At the MS0 level, L12 TiRh3 shows a density of states within about 0.4 eV of the Fermi energy of 0.758 states/eV per atom. At the optB88-vdW level, the yttrium palladium selenide Y7Pd2Se2 in Imm2 shows a density of states within about 0.4 eV of the Fermi energy of 0.942 states/eV per atom. At the r2SCAN level, Sc3RuCo2Sn3 intermetallic in P-62m shows a density of states within about 0.4 eV of the Fermi energy of 0.699 states/eV per atom, a spin polarization P close to the Fermi level of -32.76 % and a max. atomic spin moment ms of 1.229 Bohr magnetons. At the HSE06 level, a Ge-for-Ga substitution in calcium gallium oxide Ca3GaO in Pm-3m (1 in 8) (remark: doubtful) shows a density of states within about 0.4 eV of the Fermi energy of 0.380 states/eV per atom. At the LDA level, a neutral Ta antisite on the W site (site 1 of 2) in tantalum tungsten nitride TaW4N5 in Cm (30-atom cell) shows a density of states within about 0.4 eV of the Fermi energy of 0.428 states/eV per atom. At the HSE06 level, BaCo2P4 in I4/mmm shows a density of states within about 0.4 eV of the Fermi energy of 0.366 states/eV per atom. At the PBEsol level, Sc3CoIn2 in P4/mmm shows a density of states within about 0.4 eV of the Fermi energy of 0.643 states/eV per atom, a spin polarization P close to the Fermi level of -7.42 % and a max. atomic spin moment ms of 0.720 Bohr magnetons. According to LDA, SrZn2GaPb intermetallic in Fmm2 has a density of states within about 0.4 eV of the Fermi energy of 0.275 states/eV per atom. At the r2SCAN+D3(BJ) level, the tantalum tungsten carbide Ta6WC7 in P-1 shows a density of states within about 0.4 eV of the Fermi energy of 0.329 states/eV per atom. According to r2SCAN, Mn4Fe4Co intermetallic in I4/mmm has a density of states within about 0.4 eV of the Fermi energy of 0.861 states/eV per atom, a spin polarization P close to the Fermi level of 41.46 % and a max. atomic spin moment ms of 2.196 Bohr magnetons. According to PBEsol, CaPt3Al2 intermetallic in P6/mmm has a density of states within about 0.4 eV of the Fermi energy of 0.304 states/eV per atom, a Voigt–Reuss–Hill shear modulus of 80.89 GPa, a VRH Young's modulus of 205.4 GPa, a c11 of 258.5 GPa, a c12 of 74.85 GPa and a c13 of 93.62 GPa. At the LDA level, a neutral vacant La site in MgLaCu2Ga2 intermetallic in C2/m (24-atom cell) shows a density of states within about 0.4 eV of the Fermi energy of 0.494 states/eV per atom. At the MS-PBEl level, a neutral vacant Ru site in V6RuPd intermetallic in Pm-3 (32-atom cell) shows a density of states within about 0.4 eV of the Fermi energy of 1.067 states/eV per atom. At the HSE06 level, a neutral vacant Mo site in ordered W0.25Mo0.75 in Pm-3n (32-atom cell) shows a density of states within about 0.4 eV of the Fermi energy of 0.472 states/eV per atom. At the HSE06 level, neutral interstitial C in chromium nitride Cr3N2 in R-3c (40-atom cell) (remark: doubtful: the average over energy may be far from the value at the Fermi level itself, and can even change the other way) shows a density of states within about 0.4 eV of the Fermi energy of 0.610 states/eV per atom. According to HSE06, CaRuBN in P4/nmm has a density of states within about 0.4 eV of the Fermi energy of 0.382 states/eV per atom. At the PBEsol level, a neutral vacant C site (site 2 of 2) in ordered Ta0.5Nb0.5C in R3m (28-atom cell) shows a density of states within about 0.4 eV of the Fermi energy of 0.272 states/eV per atom. According to TPSS, a neutral Ru interstitial in ordered LaRuGe0.5Si0.5 in P4mm (24-atom cell) has a density of states within about 0.4 eV of the Fermi energy of 0.630 states/eV per atom. According to HSE06, neutral interstitial H in GeSi4C2 in Cm (42-atom cell) has a density of states within about 0.4 eV of the Fermi energy of 0.102 states/eV per atom. According to SG4, Au substituting for Pd (next to 8 Pd and 4 Sn) in Pd2AgSn in P4/mmm (1 in 16) has a density of states within about 0.4 eV of the Fermi energy of 0.500 states/eV per atom. According to r2SCAN+SOC, a neutral vacant Si site in ordered MoSi0.5Ge1.5 in Cm (36-atom cell) has a density of states within about 0.4 eV of the Fermi energy of 0.361 states/eV per atom. According to r2SCAN, WMn2 intermetallic in Fd-3m has a density of states within about 0.4 eV of the Fermi energy of 1.198 states/eV per atom. At the HSE03 level, the palladium selenide Pd3Se4 in R-3m shows a density of states within about 0.4 eV of the Fermi energy of 0.327 states/eV per atom. According to HSE06, neutral interstitial N in CrAu3 intermetallic in I4/mmm (32-atom cell) has a density of states within about 0.4 eV of the Fermi energy of 0.245 states/eV per atom, a spin polarization P close to the Fermi level of -13.33 %, a net spin magnetization integrated over the cell of 2.109 Bohr magnetons and a max. atomic spin moment ms of 4.025 Bohr magnetons. According to optB88-vdW, Ta2WGe3Si3 in C2 has a density of states within about 0.4 eV of the Fermi energy of 0.301 states/eV per atom. At the HSE06 level, CoPd3Se6 in R-3 shows a density of states within about 0.4 eV of the Fermi energy of 0.302 states/eV per atom, a Voigt–Reuss–Hill shear modulus of 14.35 GPa, a VRH Young's modulus of 39.98 GPa, a c11 of 129.3 GPa, a c12 of 58.63 GPa and a c13 of 42.42 GPa. According to PBEsol, a Sc-for-Y substitution in YNiIn intermetallic in P31m (1 in 9) has a density of states within about 0.4 eV of the Fermi energy of 0.706 states/eV per atom. According to N12, Sn substituting for In in CuIn in P63/mmc (1 in 12) (remark: doubtful) has a density of states within about 0.4 eV of the Fermi energy of 0.383 states/eV per atom. According to r2SCAN, a Nb-for-Zr substitution (4-fold site) in zirconium germanide Zr3Ge2 in P4/mbm (1 in 18) has a density of states within about 0.4 eV of the Fermi energy of 0.653 states/eV per atom. At the HSE12 level, an Au-for-Cu substitution in La3Cu4Al4 intermetallic in I-42m (1 in 12) shows a density of states within about 0.4 eV of the Fermi energy of 0.380 states/eV per atom. At the GAM level, a neutral vacant Mg site (4-fold site) in Mg6YAg4 intermetallic in P-6m2 (33-atom cell) shows a density of states within about 0.4 eV of the Fermi energy of 0.447 states/eV per atom. According to r2SCAN+D3(BJ)-ATM+SOC, Mg2Pt5Au intermetallic in Pbam has a density of states within about 0.4 eV of the Fermi energy of 0.721 states/eV per atom.